First-principles data

We ran HSE06 on Cr on Hf's site in HfZrO4 (Pc) (polar orthorhombic phase, Hf and Zr in alternate (001) planes, charge 0, spin 1, about C1 symmetry) and found that its summed spin population Σρ(Cr) is 2.07 electrons, its summed spin population Σρ(Hf) is 0.01 electrons, its summed spin population Σρ(O) is -0.10 electrons and its summed spin population Σρ(Zr) is 0.02 electrons.